Simulation summary

| formula | space group | theory | energy offset between the first and second valence bands [eV] |
|---|---|---|---|
| C28H24Cd2N6O12 | P-1 | r2SCAN+rVV10 | 0.15 |
| NiSrC$_{2}$ | Amm2 | r2SCAN meta-GGA | 0.83 |
| C$_{9}$H$_{18}$N$_{4}$O$_{6}$ | P1 | r2SCAN+rVV10 | 0.06 |
| LiSbS$_{2}$ | R$\bar{3}$ | r2SCAN meta-GGA | 0.31 |